Calculated properties

Pb/GaSe monolayer with one upper-face Se monovacancy (one Pb atom, no substrate) | r2SCAN+rVV10 (remark: this method missed its lab check; may not be converged) | binding energy at the most stable site, relative to the free atom (positive = bound) 2.70 eV | ETS (through-sheet penetration, free atom = 0) 0.05 eV | most favourable site energy per Pb atom relative to bulk Pb 0.40 eV | transition-state energy for passing through the sheet, relative to bulk Pb 3.15 eV | relative energy of the deepest site (zero: adatom on pristine sheet) -1.92 eV | relative energy of the pass-through transition state (zero: adatom on pristine sheet) 0.83 eV
reaction Si(OH)3-OGa(OH)2(H2O) + HF (aqueous Si–O cleavage, Ga silicate cluster model), 3 added explicit waters, c(etchant) = 1 mol/L, along the associative path | PBE0-D3(BJ)/SMD//B3LYP-D4 (remark: this method missed its lab check; the metal has fewer neighbors than in many solids, so may react far more easily than its film; the metal may hold too few waters; forms with a further bridge, which can be much lower, were left out) | activation free energy at 25 °C (largest rise from the reactants or any earlier minimum) 39.8 kJ mol⁻¹ | log10 of the Eyring rate constant per bond (s⁻¹) at 25 °C and 1 M etchant 5.8
reaction MoH2Cp2* → MoH2(cyclo[CCHCHCHCH])(Cp)* + H* on Mo(321) precovered with 1.8 (Cp) per nm², in-plane cell area 1.67 nm² | r2SCAN+rVV10//rev-vdW-DF2 (remark: the same calculation in rev-vdW-DF2 missed its lab check on clean surfaces' barriers; an adsorbate's ring lies on the surface, and has nearly left its metal; an adsorbed state may be short-lived; it may split as it lands) | activation barrier relative to the adsorbed reactant 0.54 eV
HfN (Fm-3m), La migration by the vacancy mechanism, on Hf's site, paired with a vacancy of Hf | optB86b-vdW on r2SCAN geometries (remark: not checked against measurements) | solute–vacancy binding energy (positive = attractive) 0.03 eV
amorphous InGaZnO4 of low density (4.75 g/cm³), Ga atom (neighbours O at 1.84, 1.87 and 1.88 Å; H at 1.61 Å; nearest metal Zn at 3.18 Å; 1.61 Å from the defect) at an O vacancy holding two H (charge 0; as two H on metals; the missing O was bonded to 2 In, 1 Ga and 1 Zn; nearest metals In at 2.0 Å, Ga at 2.3 Å, Zn at 2.6 Å, In at 2.6 Å and Zn at 3.5 Å) | HSE06 ΔSCF on r2SCAN geometries (remark: not checked against measurements; a learned potential made the glass; includes a lasting rearrangement of the glass) | Ga 2p XPS binding energy shift vs. the mean over Ga atoms in the defect-free film 0.20 eV
gas-phase proton-transfer reaction RuH2(PF3)4 + HCl → RuHCl(PF3)4 + H2 | transition-state theory with Eckart tunneling on PW6B95-D3(BJ)//ωB97X-D3(BJ) (ωB97X-V for some structures) (remark: the same calculation in ωB97M-V missed its lab check on rates) | log10(k∞/cm³ molecule⁻¹ s⁻¹) at 100 °C -34.3 | log10(k∞/cm³ molecule⁻¹ s⁻¹) at 200 °C -29.7 | log10(k∞/cm³ molecule⁻¹ s⁻¹) at 300 °C -26.7 | log10(k∞/cm³ molecule⁻¹ s⁻¹) at 400 °C -24.6
pristine α-Al2O3(0001), ordered monolayer of the phosphonic acid C6H2F5O3P (R-PO(OH)2 → RPO3H* + H*, R = pentafluorophenyl, H* on a surface anion) | BEEF-vdW on rev-vdW-DF2 geometries (remark: this kind of calculation missed its lab check; at one density or more, protons moved, so the layer isn't quite the equation's product; at one density or more, includes a rearrangement of the surface) | surface coverage that minimizes the energy per molecule (out of 2.04, 2.56 and 3.41) 2.56 molecules/nm²
nitrogen vacancy near the Si3N4/Si(111) interface, 3-coordinated site (all Si) in amorphous Si3N4, 2.4 Å away from interface 1 | TASK (remark: one site in one model; one charge is only metastable; the defect moves or rebonds away from this site; the same calculation in HSE06 missed its lab check) | Fermi energy relative to the Si VBM at which charge states 0 and -1 are equally stable -0.54 eV
near-surface outward diffusion of atomic S in the Si-terminated IrSi(011) slab, lattice parameters ordered b < a < c, 1.3 atoms nm⁻² S, S moving from its lowest-energy site at 0–2.15 Å depth up to its lowest-energy site on the surface | rev-vdW-DF2 (remark: not checked against measurements; metastable, as a structure with a displaced host atom lies over 1 eV lower; a whole plane shifted sideways, so it may depend on the slab's size; a lower route may have been missed; the saddle leads to a state with a displaced host atom) | overall ΔE‡ (no ZPE correction) 0.43 eV | ΔZPE‡ -0.03 eV | frequency factor at 300 °C 9.8e+12 s⁻¹
Cu at the Σ9 symmetric tilt grain boundary with [1-10] tilt axis and (114) habit plane in fcc Ir, solute at the most compressed Ir site of the GB, 1 atom per 1.25 nm² | DFT (r2SCAN) (remark: this method missed its lab check) | energy change on moving the solute from a substitutional site in bulk Ir to the segregation site -0.08 eV
α-cristobalite SiO2(101) with 4.9 Si–H per nm², one impact of a neutral 25 eV Ar atom, normal incidence at 0 K, aimed 0.1 Å off the highest Si, the path missing an H 1.3 Å above the top by 0.68 Å and a top-level Si by 0.10 Å, when the force on the projectile is largest | HSE06 on r2SCAN geometries (remark: not checked against measurements; one trajectory, not a mean) | potential energy referenced to the undisturbed surface and a distant projectile 13.61 eV
wurtzite beryllium oxide (P63mc), Be-vacancy-assisted migration of Be-site Zn, path: the lowest for long-range travel within one plane, charge -2 | hybrid DFT (HSE06) (remark: not checked against measurements) | migration barrier 1.72 eV
sodium chloride (Fm-3m), under (110)[1-10] shear, all other stress components relaxed | DFT (r2SCAN) | true stress in shear at 1.4% strain 0.33 GPa | true stress in shear at 3.5% strain 0.83 GPa | true stress in shear at 7% strain 1.62 GPa | true stress in shear at 10.5% strain 2.21 GPa | true stress in shear at 14% strain 2.66 GPa
Si2N2O (Cmc21), Cr on Si's site, charge -1, spin 3/2, about C1 symmetry, nucleus: O with 1 Si at 1.59 Å and 1 Cr at 1.84 Å, 1.84 Å from the atom with the most spin | r2SCAN on HSE06 geometries (remark: in a test radical the isotropic part was over 25% off the all-electron value) | isotropic hyperfine interaction with the oxygen-17 nucleus -2.95 MHz | axial component of the ¹⁷O hyperfine tensor, (A∥ − A_iso)/2 -2.93 MHz
amorphous InGaZnO_x (In/Ga/Zn molar ratio 1/1/4), Ga atom (bonded to 4 O; 3.86 Å from the defect) (the higher in coupling of 2 such) at an O vacancy with one H 3.0 Å away (charge -1; as H on metal; the missing O was bonded to 1 In and 2 Zn; the metals nearest to the vacant site are In at 1.5 Å, Zn at 1.7 Å, Zn at 2.6 Å, Ga at 3.1 Å and Zn at 3.1 Å) | LAK on r2SCAN geometries (remark: such values missed their lab check; a learned potential made the glass; metals trap two of the electrons, and in HSE06 such forms are almost never as stable as charge +1) | gallium-71 quadrupolar coupling C_Q -14.8 MHz
o-hafnium oxide (Pca21), Sr(Hf)-V(O) pair, charge +1, spin 1/2, on the O site with 3 Hf at a mean 2.10 Å, about C1 symmetry, nucleus: O with 3 Hf at 2.10 to 2.19 Å and 1 O at 2.19 Å, 2.19 Å from the atom with the most spin | hybrid DFT (HSE06) (remark: this charge is never the stable one; the electron may be partly the host's own) | isotropic hyperfine interaction with the oxygen-17 nucleus -62.2 MHz | axial component of the ¹⁷O hyperfine tensor, (A∥ − A_iso)/2 -72.6 MHz | nuclear quadrupole coupling constant of ¹⁷O -6.81 MHz | asymmetry parameter of the electric-field-gradient (EFG) tensor 0.08 | Voronoi spin population of the atom 0.450 electrons | s-projected spin magnetization within the atom's PAW sphere 0.011 electrons
wurtzite GaN (P63mc), Mn on Ga's site next to interstitial N, in its lowest form at each charge | DFT (r2SCAN) (remark: not checked against measurements) | (0/+) donor level above the valence band 0.69 eV | d(ET − EV)/dp, +1/0 level 3 meV/GPa | pressure coefficient of the (+1/0) transition level relative to the conduction band, as depth below the CBM 33 meV/GPa
4H-SiC(0001) slab with one H adsorbed on every first-layer Si atom, band of the rock of CH3 bonded to N (mixed with the antisymmetric N-C stretch of CH3 bonded to N; the 3rd highest in wavenumber of 3 such; 6 modes per cell) at the reacting site after the step Si-H* + Hf(NMe2)4 → Si-Hf(NMe2)3* + HNMe2, in-plane cell area of 1.0 nm² | DFT (PBEsol) (remark: not checked against measurements; the product may have lower forms) | infrared intensity per cell for polarization perpendicular to the surface 0.3 km/mol
Ag at the coincidence boundary between Mo (001) and TiN (001), Mo replaced by a solute atom 1.2 Å from the interface, coverage one solute per 0.79 nm², 8 and 9 surface cells matched, relative rotation 45°, TiN strained -0.7% and -0.7% | DFT (r2SCAN) (remark: not checked against measurements; an idealized interface, with no sites tried inside the TiN) | energy change on moving the solute from a substitutional site in bulk Mo to the segregation site -0.95 eV
*Ti(CH3)2 + *H → *Ti(CH3) + *CH4 on the mixed Si/Ti-terminated Ti5Si3(0001) surface | RPBE//rev-vdW-DF2 (remark: this method puts whole depositions too far uphill; the program warned about an electronic state) | ΔEr (each adsorbed species calculated separately) 1.00 eV
ordered Hf0.5Zr0.5O2 (Pc), C(O)-W(Hf) pair, polar orthorhombic phase, Hf and Zr in alternate (001) planes, charge -1, spin 1/2, on the O site with 1 Hf and 2 Zr at a mean 2.11 Å, about C1 symmetry, nucleus: Zr with 7 O at 2.04 to 2.24 Å, 3.41 Å from the atom with the most spin | PBEsol on HSE06 geometries (remark: hardly checked against measurements for such a metal; the isotropic part lacks core polarization) | axial hyperfine parameter b of ⁹¹Zr (defined by A∥ = a + 2b) 0.69 MHz
cubic indium oxide, Mg(In)-N(O) pair, defect charge +2, spin quantum number 1, In lattice site coordinated to 6 O, ⟨d⟩ = 2.19 Å, point symmetry approx. C1 | hybrid DFT (HSE06) | combined contribution of all indium atoms to the net spin magnetisation 0.05 electrons | combined contribution of all magnesium atoms to the net spin magnetisation 0.01 electrons | combined contribution of all nitrogen atoms to the net spin magnetisation 1.24 electrons | combined contribution of all oxygen atoms to the net spin magnetisation 0.70 electrons
adsorbate-free rutile-type SnO2(110), ordered monolayer of the thiol C11H25NS (R-SH → RS* + H*, R = 11-aminoundecyl, H* on a surface anion), coverage 2.33 molecules nm⁻², 1 per surface cell | rev-vdW-DF2 (remark: not checked against measurements; sensitive to the slab's thickness) | reaction energy per molecule relative to the uncoated surface and gas-phase molecules (negative = favorable) -2.89 eV | reaction energy per unit area relative to the uncoated surface and gas-phase molecules (negative = favorable) -6.7 eV/nm²
amorphous In-Ga-O with In:Ga = 1:5, O atom (bonded to 1 In and 2 Ga; 2.68 Å from the defect) at an O vacancy (charge +2; the missing O was bonded to 3 Ga; nearest metals Ga at 2.1 Å, Ga at 2.3 Å, Ga at 2.7 Å, Ga at 2.7 Å and Ga at 3.8 Å) | LAK on r2SCAN geometries (remark: such values missed their lab check; a learned potential made the glass) | ¹⁷O quadrupole coupling constant (C_Q) 4.23 MHz